r²SCAN, of the electrons alone, at long wavelengths predicts that monoclinic SmBi(PO4)2 [P2_1, No. 4] has a refractive index of 1.933 and a birefringence Δn of 0.069.
r²SCAN, of the electrons alone gives monoclinic BiTaO4 [P2/c, No. 13] a refractive index of 2.394 and a birefringence Δn of 0.205.
r²SCAN, of the electrons alone, at long wavelengths predicts that InGa3Se6 [P1] has a refractive index of 2.621 and a birefringence Δn of 0.086.
r²SCAN, of the electrons alone predicts that orthorhombic AgBr [Cmcm, No. 63] has a refractive index of 2.378 and a birefringence Δn of 0.179. Experiment gives AgBr (bromyrite, Fm-3m) a refractive index of 2.25 (at 589 nm, cubic).
r²SCAN, of the electrons alone, at long wavelengths predicts that trigonal Rb2PbF6 [P-3m1, No. 164] has a refractive index of 1.500 and a birefringence Δn of 0.025.
r²SCAN, of the electrons alone, at long wavelengths gives tetragonal TlAlO2 [I-42d, No. 122] a refractive index of 2.210 and a birefringence Δn of 0.027.
r²SCAN, of the electrons alone, at long wavelengths predicts that rhombohedral PbHfF6 [R-3, No. 148] has a refractive index of 1.470 and a birefringence Δn of 0.006.
r²SCAN, of the electrons alone gives Li4SrP2 [R-3m] a refractive index of 2.583 and a birefringence Δn of 0.139.
r²SCAN, of the electrons alone gives trigonal LiIrSe2 [P-3m1, No. 164] a refractive index of 3.534 and a birefringence Δn of 0.820.
r²SCAN, of the electrons alone, at long wavelengths predicts that PbLuCuSe3 [Cmcm] has a refractive index of 3.220 and a birefringence Δn of 0.189.
r²SCAN, of the electrons alone, at long wavelengths predicts that orthorhombic Pr4O4Se3 [Amm2, No. 38] has a refractive index of 2.677 and a birefringence Δn of 1.116.
r²SCAN, of the electrons alone, at long wavelengths predicts that triclinic NaSi2BO6 [P1, No. 1] has a refractive index of 1.521 and a birefringence Δn of 0.009.
r²SCAN, of the electrons alone, at long wavelengths predicts that CsAlF4 [P-62m] has a refractive index of 1.443 and a birefringence Δn of 0.023.
r²SCAN, of the electrons alone, at long wavelengths gives orthorhombic CsNaTiO3 [Cmcm, No. 63] a refractive index of 1.849 and a birefringence Δn of 0.212.
r²SCAN, of the electrons alone predicts that rhombohedral CsAgTa2O6 [R3m, No. 160] has a refractive index of 2.285 and a birefringence Δn of 0.076.
r²SCAN, of the electrons alone, at long wavelengths gives α-NbO(PO4) a refractive index of 1.953 and a birefringence Δn of 0.030.